Simulation summary

tetragonal ordered Rb$_{0.5}$K$_{0.5}$AgTe [No. 99] by HSEsol -> formation energy -0.72 eV per atom
tetragonal Na$_2$CdGeO$_4$ [No. 121] by r2SCANh -> formation energy -1.74 eV per atom